Computed values

TiTa7 (space group P4/mmm), +1% uniaxial strain along [001]
functional: EAM (force field)
volume per atom: 18.0 A^3/atom

Li2MgSiS4 (space group I-4)
functional: PBEsol
volume per atom: 20.2 A^3/atom

PbHg3Te4 (space group P-43m)
functional: r²SCAN0
volume per atom: 37.9 A^3/atom

ordered Hf0.75Zr0.25O2 (space group I-42m), +2% biaxial strain in the (001) plane
functional: r²SCAN
remark: doubtful: two programs disagree under PBEsol
frequency of the lowest Γ-point optical mode (negative values denote imaginary frequencies): -48.35 cm-1

ScRhGe (space group P-62m), +1.6% uniaxial strain along [11-20]
functional: r²SCAN
density of states within about 0.2 eV of the Fermi energy: 0.383 states/eV per atom
E(ε) − E(0): 2.532 meV atom⁻¹
σ (uniaxial, tension positive): 2.976 GPa

TaPt2Ni (space group I4/mmm)
functional: EAM (force field)
remark: doubtful: it relaxed to a cell whose proportions differ from the given one's by over 8%
frequency of the lowest Γ-point optical mode (negative values denote imaginary frequencies): 95.07 cm-1

C17H22B10 (space group P-1), at 1 GPa
functional: HSE06+D3(BJ)
CBM effective mass: 3.69 m_0

BaSb3 (space group P21/c)
functional: revPBE0
onset of the high-absorption region (α ≥ 10/μm): 1.870 eV
R at 589 nm: 45.06 %
index of refraction at 589 nm: 4.747
Im(ñ) at 589 nm: 1.240
index of refraction at 193 nm: 1.085
Im(ñ) at 193 nm: 2.410

Sc8Au6CdIn (space group C2/m)
functional: r²SCAN
formation energy from the elements: -0.77 eV/atom

BaSrYVO6 (space group I-4), on the lattice of BaSrYTaO6
functional: r²SCAN
remark: doubtful: two programs disagree under PBEsol
CBM effective mass: 1.19 m_0

WMn3Te8 (space group R-3m)
functional: HSE06
magnetic moment: 0.95 μ_B/atom

Pt5Ni4Co (space group P4/mmm)
functional: EAM (force field)
volume per atom: 12.7 A^3/atom

IrGe4 (space group P3121), -3% biaxial strain in the (0001) plane
functional: r²SCAN
lattice parameter along the a axis: 6.048 Å
c lattice constant: 7.951 Å
calculated density: 9.547 g/cm3
mean NN distance: 2.519 Å
shortest Ir–X distance (X in the first shell): 2.499 Å
longest Ir bond length in the first coordination shell: 2.567 Å
experimental value: unstrained IrGe4 (hexagonal, P3121): a = 6.211, c = 7.77 Å

Fe3Pt2 (space group P-3m1)
functional: PBEsol
magnetic moment: 1.96 μ_B/atom

MgCuP (space group P4/nmm)
functional: r²SCAN
CBM effective mass: 0.47 m_0

Cd4N2Se (space group Cmcm)
functional: PBEsol
density of states within about 0.4 eV of the Fermi energy: 0.105 states/eV per atom

caesium hexafluorosilicate (space group Fm-3m), -2% biaxial strain in the (111) plane
functional: GW (G0W0@PBEsol)
calculated Eg: 10.83 eV

In4Ga3P6Sb (space group R3m)
functional: BLYP
remark: doubtful: it includes the strain energy of another functional's geometry
formation energy from the elements: -0.26 eV/atom

Ti2SnPtS8 (space group P3m1)
functional: SCAN
CBM effective mass: 0.94 m_0

Zr2PdAg3Al2 (space group P3m1)
functional: r²SCAN+rVV10
density of states within about 0.2 eV of the Fermi energy: 0.465 states/eV per atom

Mo4Co3Ir (space group Pmm2), at 6 GPa
functional: PBEsol
volume per atom: 12.8 A^3/atom

Hg2Mg3S4Se (space group R3m)
functional: PBEsol
volume per atom: 24.4 A^3/atom

TiVIr6 (space group P-6m2), at 20 GPa
functional: LDA
volume per atom: 13.0 A^3/atom

KHf2Cl6 (space group P-31m)
functional: v2-sregTM
density of states within about 0.2 eV of the Fermi energy: 0.903 states/eV per atom